Calculated properties

Within r²SCAN on HSE06 geometries, a vacancy of C next to a vacancy of Si in 3C-SiC (space group F-43m) (3C polytype, charge 0, spin 1, about C3v symmetry, nucleus: Si with 4 C at 1.83 to 1.91 Å, 1.83 Å from the atom with the most spin, mean of 6 alike) (remark: the isotropic part lacks core polarization) is found to have a ²⁹Si Fermi contact term of 10.1 MHz and a ²⁹Si anisotropic HFCC A_aniso (A∥ = A_iso + 2A_aniso) of -0.49 MHz. Within r²SCAN on HSE06 geometries, a vanadium interstitial defect in diamond cubic silicon (space group Fd-3m) (charge 0, spin 5/2, about Td symmetry, nucleus: Si with 4 Si at 2.31 to 2.35 Å, 4.8 Å from the atom with the most spin, mean of 4 alike) (remark: the ground state is unsure; the isotropic part lacks core polarization) is found to have a ²⁹Si Fermi contact term of -3.01 MHz and a ²⁹Si anisotropic HFCC A_aniso (A∥ = A_iso + 2A_aniso) of -0.01 MHz.